Simulation summary

CaMg2PAs (P3m1, No. 156), neutral calcium self-interstitial (Ca_i), 30-atom cell by r2SCAN meta-GGA -> maximum host-atom displacement 0.243 angstrom
CoNi3Cu2(11-20) surface (P3m1, No. 156), 3.7 Å film by r2SCAN meta-GGA -> surface energy γ 2.27 J/m^2
L12 CrPt3(311) surface, 3.5 Å film by r2SCAN meta-GGA -> net magnetic moment μ 0.84 Bohr magnetons per atom
Pd6Sb2P (P31m, No. 157), neutral palladium vacancy (V_Pd) (12-fold site), 27-atom cell by r2SCAN meta-GGA -> mean outward relaxation of the nearest neighbours around the defect -0.049 angstrom, maximum host-atom displacement 0.199 angstrom
TaCoAl2(110) surface (P4/mmm, No. 123), 6.0 Å film by DFT (PBEsol) -> density of states within about 0.2 eV of the Fermi energy 0.869 states/eV per atom, highest spin moment of any atom 0.585 μB
CaLa2P (R-3m) by DFT (PBEsol) -> average volume per atom 35.2 A^3/atom
Y2S2Se (Immm) by MVS -> CBM effective mass 0.49 m_0
CaMgGe(100) surface (Pnma, No. 62), 14.8 Å film by HSE03+SOC -> computed minimum direct band gap 0.407 eV
LaScC (Pmmn, No. 59), strontium-for-lanthanum substitution (Sr_La), 1 in 12 by HSE06 hybrid DFT -> density of states within about 0.4 eV of the Fermi energy 0.550 states/eV per atom
Ca5Ag(101) surface (P4/mmm, No. 123), 11.0 Å film by r2SCAN meta-GGA -> E_vac − E_F 2.78 eV
ZrSnS2Se2 (P-3m1, No. 164), hafnium-for-tin substitution (Hf_Sn), 1 in 4 by r2SCAN+D3(BJ) -> lattice parameter along the a axis 3.727 angstrom, cell parameter along the c axis 12.06 angstrom, avg. dopant–NN distance (6 neighbors) 2.578 angstrom, ΔV_atom/V_atom 0.157 %
ordered Sn0.125Ge0.25Si0.625 (Pm, No. 6), gallium-for-germanium substitution (Ga_Ge) (next to 3 Si and 1 Sn), 1 in 8 by r2SCAN meta-GGA -> substitution energy E_sub 0.39 eV
ordered PbSe0.25Te0.75 (Cmmm, No. 65), neutral lead-on-tellurium antisite defect (Pb_Te) (site 2 of 2), 32-atom cell, from the pure elements by r2SCAN+rVV10 (remark: doubtful: it includes the strain energy of another functional's geometry) -> ΔE_f 2.40 eV
PbMgAsO4Cl (C2/c, No. 15) by HSE06 hybrid DFT -> ΔE_f -1.58 eV per atom
La8Ge5Bi (I-4, No. 82), gallium-for-germanium substitution (Ga_Ge) (site 1 of 2), 1 in 10 by r2SCAN meta-GGA -> substitution energy E_sub 0.97 eV
Ca2RhIn8 (P4/mmm, No. 123), neutral indium vacancy (V_In) (site 3 of 3), 33-atom cell, from the pure elements by N12 (remark: doubtful: it includes the strain energy of another functional's geometry) -> ΔE_f 1.52 eV
In4Al2N5As (Cm), Ga substituting for Al (4-fold site), 1 in 6 by r2SCAN meta-GGA -> density of states within about 0.4 eV of the Fermi energy 0.062 states/eV per atom
La6MoO12 (R-3, No. 148), phosphorus-for-oxygen substitution (P_O) (next to 4 La), 1 in 24 by TASK -> computed max. energy gap near E_F 1.135 eV, computed HOMO-LUMO gap 1.135 eV
Ag4Al3, (100) film, about 11 Å thick ({211} on the underlying cubic axes), with Li for the outermost Ag by DFT-LDA -> E_vac − E_F 2.77 eV
Mg3HgZn2S6 (Cm), Au substituting for Mg (site 2 of 3), 1 in 9 by PBEsol+D3 (remark: doubtful: the moment doesn't fit the electron count, so bands are partly filled on this k-mesh) -> net μ_spin per cell 0.897 μB, highest spin moment of any atom 0.239 μB
Rb2PdSSe (Imm2), (100) surface, 3.7 Å film by HSE06 hybrid DFT -> E_vac − E_CBM 2.70 eV
SrMg2PtIn(100) surface (I4mm, No. 107), 6.6 Å film by DFT (PBEsol) -> density of states within about 0.2 eV of the Fermi energy 0.597 states/eV per atom
NbWMo2Se8 (Cm) by SOGGA -> density of states within about 0.4 eV of the Fermi energy 0.339 states/eV per atom
Pd2AuAl (P4/mmm), Li substituting for Pd, 1 in 16 by r2SCAN meta-GGA -> density of states within about 0.4 eV of the Fermi energy 0.305 states/eV per atom
Ba4Zn2In(10-11) surface (R-3m, No. 166), 9.8 Å film by r2SCAN+SOC (remark: doubtful: it includes the strain energy of another functional's geometry) -> surface energy γ 0.29 J/m^2
MnNiSe3(10-11) surface (R-3, No. 148), 10.1 Å film by PBEsol+DMFT -> largest persistent d-electron local moment in the paramagnet 3.048 μB, largest unscreened (instantaneous) d-shell local moment 3.341 μB
CaMgZn2Al (I-4m2, No. 119) by SevenNet-l3i5 (machine-learned potential) -> average volume per atom 20.9 A^3/atom
Ti3Pd3Si2Ge (P-6) by PET-MAD-S 1.6 (machine-learned potential) -> Voigt–Reuss–Hill shear modulus 80.55 GPa, modulus of elasticity (Hill average) 207.6 GPa, ω_max(Γ) of the simulation cell 384.8 cm⁻¹, enthalpy of mixing ΔH_mix from the P-62m end members TiPdGe and TiPdSi -7.739 meV per atom, Poisson's ratio ν_H in the Hill approximation 0.289, polycrystalline P-wave velocity 6.098 km s⁻¹
Mg3Y (Pm-3m, No. 221), neutral yttrium vacancy (V_Y), 32-atom cell by DFT (PBEsol) (remark: doubtful) -> density of states within about 0.4 eV of the Fermi energy 0.811 states/eV per atom
RhSn2(311) surface (Fm-3m, No. 225), 11.4 Å film by r2SCAN+SOC (remark: doubtful: it includes the strain energy of another functional's geometry) -> surface energy γ 1.09 J/m^2
Pd4Ga3Ge (R3, No. 146), lithium-for-gallium substitution (Li_Ga), 1 in 12 by r2SCAN meta-GGA -> density of states within about 0.4 eV of the Fermi energy 0.187 states/eV per atom
Ag2HgBr4 (I-42m), (101) surface, 16.1 Å film by DFT-LDA -> computed band gap 1.25 eV